Q: What does SCAN give for Bi2Si3S9 (P63/m)?
A: The effective mass of electrons is 0.82 m₀.

Task: estimate the rVV10 result for Sn₆H₁₆O₄P₂ (P-1, triclinic) (-0.75% biaxial strain in the (100) plane) (remark: doubtful: it relaxed to a cell whose proportions differ from the given one's by over 8%).
Answer: effective mass of electrons 0.50 m₀

Task: estimate the MS-B86bl result for Sb2O3 (P63mc) (at 8 GPa).
Answer: effective mass of electrons 0.33 m₀

Task: estimate the DFT (PBEsol) result for CdZn5Se4Te2 (P31m) (on the lattice of MgZn5Se4Te2).
Answer: effective mass of electrons 0.09 m₀

Task: estimate the DFT (r2SCAN) result for K₂TeBr₄I₂ (C2/m, monoclinic) (-3% biaxial strain in the (010) plane).
Answer: effective mass of electrons 0.53 m₀

Task: estimate the rVV10 result for alpha-krypton difluoride (at 4 GPa).
Answer: effective mass of electrons 0.83 m₀

Task: estimate the SCAN result for ordered Sc₀.₂₅In₀.₂₅Al₀.₅N (P4/mmm, tetragonal).
Answer: effective mass of electrons 0.28 m₀

Q: What does rev-vdW-DF2 give for Sr₂TeBr₂ (R-3m, rhombohedral)?
A: The effective mass of electrons is 0.59 m₀.

Q: What does vdW-DF-cx give for Zn₂PbSrO₂S₂ (P3m1, trigonal)?
A: The effective mass of electrons is 0.28 m₀.

Q: What does r2SCAN+D3(BJ) give for C₄H₃FeO₄P (Cc, monoclinic) (remark: doubtful)?
A: The effective mass of electrons is 3.88 m₀.

Q: What does r2SCAN+rVV10 give for C₁₄H₂₄Pb₂ (C2/m, monoclinic)?
A: The effective mass of electrons is 1.97 m₀.

Q: What does hybrid DFT (HSE06) give for GaHgSbS (R3m, rhombohedral) (remark: doubtful: the gap is so narrow that the bands may be inverted)?
A: The effective mass of electrons is 0.05 m₀.

Task: estimate the r2SCAN+D3(BJ) result for C28H24N2O4S4 (P-1) (remark: doubtful).
Answer: effective mass of electrons 2.21 m₀

Task: estimate the BEEF-vdW result for ordered LiBTe₀.₂₅S₀.₂₅Se₁.₅ (P1, triclinic).
Answer: effective mass of electrons 0.45 m₀

Q: What does DFT-LDA give for 15R-zinc sulphide (R3m, rhombohedral) (+3% biaxial strain in the (0001) plane)?
A: The effective mass of electrons is 0.16 m₀.
When unstrained ZnS (hexagonal (C6v)) is measured, the electron mass is 0.28 m_e (single crystal).

Task: estimate the rVV10 result for C₄H₂₄Cl₂N₈NiO₈Se₄ (P-1, triclinic) (on the lattice of C4H24Cl2N8NiO8S4) (remark: doubtful).
Answer: effective mass of electrons 2.76 m₀